Simulation summary

c-In2O3, Vac_In, charge -2, spin 1/2, on the In site with 6 O at a mean 2.19 Å, about C1 symmetry, nucleus: In with 6 O at 2.09 to 2.28 Å, 4.91 Å from the atom with the most spin by HSE06 hybrid DFT (remark: this charge is never the stable one; the isotropic part lacks core polarization) => A(¹¹⁵In) principal value (smallest in magnitude) -18.9 MHz, intermediate-magnitude principal value of the ¹¹⁵In hyperfine tensor -20.6 MHz, A(¹¹⁵In) principal value (largest in magnitude) -20.6 MHz
InGaZnO4 (P2/m), Ir on Ga's site, Ga and Zn ordered in rows, charge +3, spin 1/2, about Cs symmetry, nucleus: In with 6 O at 2.12 to 2.31 Å, 3.71 Å from the atom with the most spin, mean of 2 alike by HSE06 hybrid DFT (remark: the isotropic part lacks core polarization) => A(¹¹⁵In) principal value (smallest in magnitude) -37.2 MHz, intermediate-magnitude principal value of the ¹¹⁵In hyperfine tensor -44.1 MHz, A(¹¹⁵In) principal value (largest in magnitude) -44.5 MHz